{"formula": "monoclinic As5SSc6", "sg": "C2/m", "xc": "r²SCAN", "remark": "100% if the elements aren't told apart", "share of the equilibrium shape on its main form of face [%]": 67}
{"formula": "Sr2Ti2O5", "sg": "P4/mmm", "case": "(211) surface", "xc": "r²SCAN", "ionization potential [eV]": 2.72}
{"formula": "monoclinic F2Hg2O", "sg": "C2/m", "xc": "HSE", "calculated least direct gap [eV]": 2.68, "calculated band gap with spin-orbit coupling [eV]": 1.90, "density [g/cm³]": 9.19, "energy above competing phases [meV/atom]": 2}
{"formula": "Ag2BeSiSe4", "sg": "I-4", "xc": "r²SCAN", "energy of formation [eV per atom]": -0.48}
{"formula": "orthorhombic CuDy3Ni3", "sg": "Cmcm", "xc": "r²SCAN", "energy of formation [eV per atom]": -0.40}
{"formula": "tetragonal CdGe2Sc2", "sg": "P4/mbm", "case": "(110)-oriented surface", "xc": "r²SCAN", "work function [eV]": 3.95}
{"formula": "rhombohedral B144Mg15N16Zn", "sg": "R3m", "xc": "HSE", "calculated band gap [eV]": 2.34}
{"formula": "monoclinic AlGa2InO6", "sg": "C2/c", "xc": "r2SCAN+rVV10", "calculated least direct gap [eV]": 2.78}
{"formula": "orthorhombic AuCs2Ge4K", "sg": "Pmmn", "xc": "r²SCAN", "volume [Å³ per atom]": 35.1}
{"formula": "orthorhombic B2NiW", "sg": "Pnma", "xc": "r²SCAN", "volume [Å³ per atom]": 9.1}
{"formula": "tetragonal LiPd6Ta", "sg": "P4/mmm", "xc": "r²SCAN", "calculated band gap [eV]": 0.00}
{"formula": "hexagonal AlC2Hf4N", "sg": "P63mc", "case": "(10-12)-oriented surface", "xc": "r²SCAN", "surface energy [J/m²]": 2.24}
{"formula": "Ag2C3Se3", "sg": "P-1", "case": "(110) surface", "xc": "r²SCAN", "surface energy [J/m²]": 0.16}
{"formula": "orthorhombic Se5Ti", "sg": "Cmcm", "xc": "r2SCAN+rVV10", "bulk modulus [GPa]": 32}
{"formula": "orthorhombic CSiTa3", "sg": "Cmcm", "xc": "r²SCAN", "density [g/cm³]": 13.68, "energy above competing phases [meV/atom]": 12, "cohesive energy [eV/atom]": 7.87, "states at Fermi level [per eV per atom]": 0.40}
{"formula": "WNiP2", "sg": "P63/mmc", "xc": "r²SCAN", "volume [Å³ per atom]": 13.4}